Calculated properties

compound, symmetry, system, method, remark, orientationally averaged effective hole mass (harmonic average) [m₀]
Ga2Al4As3Sb3, Cm, -1.5% biaxial strain in the (100) plane, GGA-PBEsol, doubtful, 0.138
Sr2ZrTiO6, "I4/m, #87", uniaxially strained by -1.5% along [110], rev-vdW-DF2, doubtful, 1.969
Li2SrMgP2O8, "P-3, #147", -, r²SCAN, doubtful, 4.877
CdZn5S6, "P3m1, #156", at 0.5 GPa, GLLB-SC, -, 0.653
paraelectric lithium niobate, "R-3c, #167", uniaxially strained by +3% along [1-100], optB88-vdW, doubtful, 1.918
BiSb3S6, Cm, -, PBE+D3(BJ), -, 0.354
SiCO4, "C2, #5", at 2.5 GPa, GGA-PBEsol, doubtful, 5.896
GaBP2, "R3m, #160", "(0001)-plane biaxial strain: +1.6%, cell clamped out of plane", r²SCAN+D3(BJ), -, 0.253